Experimentally, CaCuO2 (P4/mmm) has a band gap of 1.5 eV. Calculations on CaCuO$_{2}$ (space group Cmmm) with PBEsol+DMFT yield a calculated energy band gap of 0.00 eV.
With PBEsol, we obtain for InGaAl₆P₄As₄ (space group Imm2, no. 44) an electron effective mass of 0.31 m0.
With HSEsol, we obtain for the P$_{\mathrm{Ga}}^{0}$ defect in GaAlPSb (space group P$\bar{4}$m2) (simulation box of 32 atoms) (remark: doubtful) a total magnetic moment per cell of 0.252 Bohr magnetons and a highest spin magnetic moment among all atomic sites of 0.044 Bohr magnetons.
With r2SCAN+rVV10, we obtain for the Ni$_{\mathrm{Zn}}^{0}$ defect in RhNiZn$_{2}$ (space group P4/mmm) (simulation box of 32 atoms) an electronic density of states near the Fermi level (within about 0.4 eV) of 0.443 states/eV per atom, a spin polarisation of the electronic states near the Fermi level of -23.41 %, a total magnetic moment per cell of 2.238 Bohr magnetons and a highest spin magnetic moment among all atomic sites of 0.963 Bohr magnetons.
With HSE06+D3(BJ), we obtain for a sheet of ZrSnSe4 (space group Cmc21) (1 layer) an electron affinity of 3.90 eV.
With r2SCAN, we obtain for the (110) face of Ti$_{4}$MoBi (space group C2/m) (12.9 Å slab) an E$_{vac}$ − E$_{F}$ of 3.93 eV.
Calculations on V3Ru4Ni (space group I4/mmm) with PBEsol yield a single-crystal elastic constant C33 of 372.7 GPa, a single-crystal elastic constant C44 of 123.7 GPa, a ν$_{VRH}$ of 0.323, a polycrystalline longitudinal sound velocity of 6.494 km s⁻¹, a speed of sound (shear waves, polycrystal) of 3.322 km s⁻¹ and a Θ$_{D}$ (elastic) of 473.0 K.
With r2SCAN, we obtain for the Y$_{\mathrm{i}}^{0}$ defect in Y$_{4}$AsSe$_{3}$ (space group Pm$\bar{3}$m) (supercell size: 32 atoms, reference: pure elements) a defect formation enthalpy ΔH$_{f}$ of 6.11 eV.
Calculations on the Hf$_{\mathrm{Sc}}$ defect in CsCl-type ScAu (substituted fraction x = 1/16) with SevenNet-l3i5 (machine-learned potential) yield a ΔE$_{sub}$ of 0.61 eV.
With r2SCAN, we obtain for InSbSnS (space group R3m) a unit-cell parameter a of 4.796 Å, a unit-cell parameter c of 18.59 Å, a calculated density of 5.211 g/cm3, an average nearest-neighbor distance of 2.692 Å and a minimum atomic pair distance r$_{min}$ of 2.562 Å.
Calculations on ZrCuGeAs (space group P4/nmm) with optPBE-vdW yield an electronic density of states near the Fermi level (within about 0.2 eV) of 0.159 states/eV per atom.
Calculations on the (0001) face of TaCo$_{2}$Ni (space group R$\bar{3}$m) (18.5 Å slab) with PBEsol+DMFT yield a largest paramagnetic-state d-shell local moment at long times of 0.465 Bohr magnetons, a maximum instantaneous local moment of a d shell of 1.498 Bohr magnetons and a quasiparticle mass enhancement of 1.614.
With PBEsol, we obtain for the (100) face of Be$_{2}$SnSiP$_{4}$ (space group I$\bar{4}$) (10.5 Å slab) a surface energy σ of 1.17 J/m².
With vdW-DF3-opt2, we obtain for a nanosheet of Hf$_{4}$ZrSTe$_{9}$ (space group Cm) (1 ML) (remark: doubtful: it includes the strain energy of another functional's geometry) an enthalpy of formation of -0.82 eV/atom.
With PBEsol, we obtain for the Ta$_{\mathrm{V}}$ defect in MgV$_{2}$O$_{4}$ (space group I4$_{1}$/amd) (substituted fraction x = 1/8) an electronic density of states near the Fermi level (within about 0.4 eV) of 0.482 states/eV per atom, a spin polarisation of the electronic states near the Fermi level of 4.85 %, a total magnetic moment per cell of 1.601 Bohr magnetons and a highest spin magnetic moment among all atomic sites of 1.815 Bohr magnetons.
Calculations on the O$_{\mathrm{i}}^{0}$ defect in LiLa$_{2}$FeO$_{6}$ (space group R$\bar{3}$) (supercell size: 40 atoms, reference: pure elements) with PBEsol (remark: not the ground state) yield a defect formation enthalpy ΔH$_{f}$ of 1.73 eV.
With HSEsol, we obtain for the S$_{\mathrm{Se}}^{0}$ defect in Cd$_{2}$SSe (space group P$\bar{4}$m2) (simulation box of 32 atoms) a calculated largest E$_{g}$ near the Fermi energy of 1.577 eV and a calculated highest occupied to lowest unoccupied eigenvalue gap of 1.577 eV.
With r2SCAN, we obtain for a neutral Ir-on-Rh antisite in IrRh (space group Pmmn) (32-atom cell, Ir-rich) a defect formation enthalpy ΔH$_{f}$ of -0.02 eV.
With HSE06, we obtain for the Sr$_{\mathrm{La}}$ defect (7-fold site) in X1-lanthanum monosilicate (substituted fraction x = 1/8) a unit-cell parameter a of 9.328 Å, a length of lattice vector b of 7.759 Å, a unit-cell parameter c of 6.962 Å, an average nearest-neighbor distance at the 7-coordinate dopant site of 2.568 Å and an atomic volume change ΔΩ/Ω$_{0}$ of 0.852 %.
With r2SCAN, we obtain for the (010) surface of SrAu2SnS4 (space group I222) (11.4 Å film) an average nearest-neighbor distance of 2.422 Å, a film thickness t from the outermost nuclear positions of 10.61 Å and a minimum atomic pair distance r$_{min}$ of 2.320 Å.
Calculations on the (110) face of ScNiSn (space group F$\bar{4}$3m) (4.3 Å slab) with LDA yield an E$_{vac}$ − E$_{F}$ of 3.80 eV.
With PBEsol, we obtain for the Vac$_{\mathrm{W}}^{0}$ defect (site 2 of 2) in W$_{2}$Mo$_{3}$AlN$_{6}$ (space group P3m1) (supercell size: 48 atoms, reference: pure elements) a defect formation enthalpy ΔH$_{f}$ of 1.90 eV.
Calculations on the (001) face of NbPt$_{2}$Pd$_{6}$ (space group C2/m) (5.9 Å slab) with HISS (remark: doubtful: it includes the strain energy of another functional's geometry) yield a surface energy σ of 1.46 J/m².
Calculations on the H$_{\mathrm{i}}^{0}$ defect in SnGe (space group Cm) (simulation box of 36 atoms) with r2SCAN yield a displacement d$_{max}$ of the most displaced host atom of 0.655 Å.